| Crystal | Symmetry | observed | Functional | Formation energy per atom [eV atom⁻¹] |
|---|---|---|---|---|
| Mg3Cd4SeTe6 | Cm | - | PBEsol+D3 | -0.5 |
| cubic TiO2 | No. 225 | TiO2 (rutile, P42/mnm): formation enthalpy -3.2613 eV/atom (298.15 K) | DFT (PBE) | -2.8 |
| ZrS2 | No. 137 | ZrS2 (P-3m1): formation enthalpy -135.3 kcal/mol (298 K) | DFT (PBEsol) | -1.4 |
| cubic perovskite SrNbO3 | Pm-3m | - | r2SCAN meta-GGA | -3.1 |